Within rev-vdW-DF2, the dissociation of adsorbed HI into adsorbed H and I on Ir(111) with 2.9 preadsorbed PF3 per nm² (1.03 nm² cell) (remark: this method missed its lab check on clean surfaces' barriers; any barrier to entering the layer is left out; the saddle is mainly another motion than the bond's breaking) is found to have a TS energy vs. gas-phase reactant of -0.67 eV.

the reaction Mo(PhEt)2* → Mo(PhEt)* + PhEt* on Mo(110) precovered with 0.6 PhEt per nm² (1.75 nm² cell, PhEt: ethylbenzene) was studied in RPBE//rev-vdW-DF2 (remark: the path may rise further; any barrier to entering the layer is left out; only an estimate, as no saddle converged), where its TS energy vs. gas-phase reactant equals 1.70 eV.

Within optB88-vdW//rev-vdW-DF2, the reaction N2H4* → 2 NH2* on Ru(10-15) precovered with 1.8 acac per nm² (1.69 nm² cell, acac: acetylacetonate) (remark: the same calculation in rev-vdW-DF2 missed its lab check on clean surfaces' barriers; any barrier to entering the layer is left out) is found to have a TS energy vs. gas-phase reactant of -2.07 eV.

the reaction CH3CH2I* → C2H5* + I* on Rh(111) precovered with 5.0 I per nm² (1.01 nm² cell) was studied in optB88-vdW//rev-vdW-DF2 (remark: the same calculation in rev-vdW-DF2 missed its lab check on clean surfaces' barriers; any barrier to entering the layer is left out), where its TS energy vs. gas-phase reactant equals 0.08 eV.